Q: What does BEEF-vdW give for Ba2NiN2(001) surface [I4/mmm] (slab thickness = 18.9 Å)?
A: The maximum atom-resolved spin moment is 0.941 Bohr magnetons.

Q: What does mBEEF give for Cr2ZnC [P6_3/mmc] (remark: doubtful)?
A: The maximum atom-resolved spin moment is 1.521 Bohr magnetons.

Q: What does PBEsol+SOC give for MgNi3F8 [R-3m]?
A: The maximum atom-resolved spin moment is 1.658 Bohr magnetons and the largest orbital moment magnitude on any atom is 0.167 Bohr magnetons.

Q: What does LDA give for the neutral H(i) defect in AgCN4H4 [P-1] (40-site supercell) (remark: doubtful: differences from other cells or methods may come from unequal k-meshes, smearings or other settings)?
A: The maximum atom-resolved spin moment is 0.264 Bohr magnetons.

Q: What does MGGAC give for Na2PbMnCl6 [R3]?
A: The maximum atom-resolved spin moment is 4.602 Bohr magnetons.

Task: estimate the r2SCAN+D3(BJ) result for Cs2Cu3HfF12 [R-3m] (remark: not the ground state).
Answer: maximum atom-resolved spin moment 0.799 Bohr magnetons

Task: estimate the r2SCAN+rVV10 result for Na3Mn2SbO6 [C2/m].
Answer: maximum atom-resolved spin moment 4.370 Bohr magnetons

Task: estimate the r2SCAN+rVV10 result for CsRb2IrO4 [I-4m2].
Answer: maximum atom-resolved spin moment 0.781 Bohr magnetons

Task: estimate the r2SCAN result for the Ir(Sr) defect (6-fold site) in strontium oxyorthosilicate [P4/ncc] (site fraction 1/12) (remark: doubtful: differences from other cells or methods may come from unequal k-meshes, smearings or other settings).
Answer: maximum atom-resolved spin moment 0.625 Bohr magnetons

Task: estimate the HSE06 result for ordered CoGa0.2Al0.8(110) surface [P4/mmm] (slab thickness = 4.0 Å).
Answer: maximum atom-resolved spin moment 1.787 Bohr magnetons

Q: What does PBEsol give for Ir substituting for Nb in Sr2AlNbO6 [Fm-3m] (1 in 4) (remark: doubtful: two programs disagree under PBEsol)?
A: The maximum atom-resolved spin moment is 0.777 Bohr magnetons.

Q: What does Hartree-Fock give for Cs4RuO4 [I4/m] (remark: not the ground state)?
A: The maximum atom-resolved spin moment is 1.471 Bohr magnetons.

Task: estimate the r2SCAN result for LaCrF6 [Fm-3m].
Answer: maximum atom-resolved spin moment 2.548 Bohr magnetons

Q: What does r2SCAN give for C substituting for N (site 2 of 6) in HfTi7Al2N6 [P3m1] (4.17% C)?
A: The maximum atom-resolved spin moment is 0.071 Bohr magnetons.

Task: estimate the HSE06 result for Ru substituting for Hf in HfGeO4 [I41/a] (25% Ru) (remark: doubtful: differences from other cells or methods may come from unequal k-meshes, smearings or other settings).
Answer: maximum atom-resolved spin moment 1.393 Bohr magnetons

Task: estimate the BEEF-vdW result for Mo3VSeTe7 [P3m1].
Answer: maximum atom-resolved spin moment 1.021 Bohr magnetons